Computed values

Crystal; Symmetry; Functional; Remark; Result
NiCuO6; R-3; RPA@r2SCAN; -; formation energy 0.32 eV per atom
CdFe3O4; R-3m; PBEsol; -; magnetic moment 0.00 μB per atom
Al3BN2P2; P3m1; SevenNet-l3i5 (machine-learned potential); -; "elastic constant C44 39.01 GPa; Poisson's ratio (Hill average) 0.336; Vickers hardness (empirical estimate) 7.223 GPa; longitudinal speed of sound in a polycrystal 8.133 km/s; transverse speed of sound in a polycrystal 4.047 km/s; elastic Debye temperature 576.3 K"
Ne; Fm-3m; HSE06+D3; doubtful: two programs disagree under rVV10; volume 18.6 Å³ per atom